Calculated properties

| Crystal | Symmetry | System | Method | Result |
|---|---|---|---|---|
| γ′-TiCo3(311) surface | - | d_slab = 6.4 Å | GGA-PBEsol | density of states within about 0.2 eV of the Fermi level 1.205 states/eV per atom; spin polarisation near the Fermi level -52.52 %; largest spin moment on one atom 1.548 μB |
| InGaSSe | #31 | neutral V_S, relative to the pure elements, supercell of 32 atoms | GGA-PBEsol | formation energy 2.27 eV |
| Mg11PbGe12O36 | #5 | - | HSE06 | lattice constant a 15.59 Å; lattice constant b 9.153 Å; lattice constant c 10.09 Å |
| MgLa3Zn4(10-10) surface | #166 | d_slab = 5.8 Å | r²SCAN | mean distance to the nearest neighbour 2.879 Å; distance between the film's outermost nuclei 4.431 Å; shortest distance between two atoms 2.736 Å |